DFT results

YInN2 (space group P4/mmm), (110) surface, 9.5 Å film
functional: GGA-PBEsol
electron work function: 3.72 eV

ordered InGa0.5Al0.5O3 (space group P-6m2, hexagonal), neutral oxygen vacancy (next to 1 Ga and 3 In), pure-element reservoirs, 30-atom supercell
functional: revPBE
remark: doubtful: it includes the strain energy of another functional's geometry
defect formation enthalpy ΔHf: 3.88 eV

HfMoN2 (space group P-6m2), (11-20) surface, 7.4 Å film
functional: GGA-PBE
electron work function: 3.87 eV

GeBi2Te4 (space group R-3m, rhombohedral), nanosheet, 1-layer slab
functional: r2SCAN+rVV10
CBM depth below vacuum: 4.13 eV

Pb3Sn (space group P6_3/mmc, hexagonal), (0001) surface, 8.5 Å thick film
functional: PW91
density of states N(E) averaged over approximately EF ± 0.2 eV: 0.906 states/eV per atom

Ga2AlSb3 (space group P1, triclinic), cadmium atom occupying a gallium lattice site (site 2 of 4), 1-in-8 replacement
functional: r2SCAN+rVV10
calculated largest gap near EF: 0.219 eV
calculated electronic gap between occupied and empty levels: 0.000 eV

TaW3Se8 (space group Pmm2, orthorhombic)
functional: r²SCAN
remark: doubtful: it includes the strain energy of another functional's geometry
formation enthalpy: -0.65 eV atom⁻¹

IrCu2Al3 (space group Cmmm, orthorhombic), neutral aluminum vacancy (8-fold site), 24 atoms/cell
functional: rSCAN
density of states N(E) averaged over approximately EF ± 0.4 eV: 0.228 states/eV per atom

ordered SrHf0.5Ti0.5O3 (space group I4/m, tetragonal), nitrogen atom occupying an oxygen lattice site (4-fold site), 1-in-24 replacement
functional: GGA-PBE
substitution energy: 5.28 eV

face-centered cubic Cu, (311) surface, 17.0 Å thick film
functional: PET-MAD-S 1.6 (machine-learned potential)
surface energy: 1.86 J m-2
observed: Cu (Fm-3m): mean surface energy 1.65 J/m² (solid-vapour)

cubic GaAs, (110) surface, 6.0 Å thick film
functional: PBEsol+D3(BJ)
remark: doubtful: it includes the strain energy of another functional's geometry
surface energy: 1.04 J m-2
observed: surface energy 0.73 J/m² (single crystal, (110) face, indentation bend fracture)

TaWS4 (space group P-6m2), neutral Ta-on-W antisite, 24-atom cell
functional: PBE+D3(BJ)
average displacement of first-nearest-neighbor atoms away from the defect site: 0.027 Å
largest displacement magnitude among host-lattice atoms: 0.029 Å

MnP (space group Pnma), (100) surface, 5.1 Å film
functional: LDA
density of states N(E) averaged over approximately EF ± 0.2 eV: 0.738 states/eV per atom
spin polarization around the Fermi energy: -28.29 %
largest single-site spin moment (m_max): 2.612 μ_B

ordered Ge2PBr0.5Cl0.5, carbon atom occupying a phosphorus lattice site (site 1 of 2) in a sheet, 12.5% C-doped
functional: GGA-PBEsol
remark: doubtful: the moment doesn't fit the electron count, so bands are partly filled on this k-mesh
calculated largest gap near EF: 0.853 eV
calculated electronic gap between occupied and empty levels: 0.000 eV

ordered Ga0.875Al0.125N (space group Cm, monoclinic), carbon atom occupying a nitrogen lattice site (site 2 of 8), 12.5% C-doped
functional: GGA-PBE
remark: doubtful
calculated largest gap near EF: 1.211 eV

ordered Cd0.5Hg0.5Te (space group R3m, rhombohedral), neutral mercury antisite on the tellurium site (next to 1 Cd and 3 Hg), 28 atoms/cell
functional: GGA-PBEsol
calculated largest gap near EF: 0.552 eV
calculated electronic gap between occupied and empty levels: 0.000 eV